[r2SCAN] Fe6GeTi (space group P4/mmm): interband ε2 (0.5 eV) = 52, interband ε2 (0.75 eV) = 59, interband ε2 (1 eV) = 54, interband ε2 (1.25 eV) = 28, interband ε2 (1.5 eV) = 26, interband ε2 (2 eV) = 19
[r2SCAN] CuAg12In3 (space group P4/mmm): volume = 17.7 Å³ per atom
[r2SCAN] CuLa2S5Sb (space group Ima2): hole mass (along a) = 1.2 m_e, hole mass (along b) = 3.9 m_e, hole mass (along c) = 4.0 m_e
[r2SCAN+U] CuMo12O48Zn11 (space group P1): net magnetic moment = 0.01 μB per atom
[r2SCAN] CaRh6As4 (space group P-6m2): field gradient Vzz (Ca) = -0.78 ×10²¹ V/m², field gradient's asymmetry (Ca) = 0.00, quadrupole coupling size (Ca) = 0.771 MHz, highest NQR line (Ca) = 0.165 MHz
[r2SCAN] HfTiAsP (space group P-3m1): resistivity times mean free path along worst axis = 45.3 ×10⁻¹⁶ Ω m²
[r2SCAN+U] rhombohedral NiO3Pr: plasma frequency = 2.80 eV, rms Fermi velocity = 5.12 ×10⁵ m/s, resistivity times mean free path = 35.2 ×10⁻¹⁶ Ω m², lowest plasma frequency = 2.78 eV, highest plasma frequency = 2.85 eV, resistivity times mean free path along best axis = 35.0 ×10⁻¹⁶ Ω m²
[r2SCAN] Nb2ZnIn (space group I4/mmm): colour CIELAB (L*) = 75, colour CIELAB (a*) = 2, colour CIELAB (b*) = -1, colour CIELAB (C*) = 2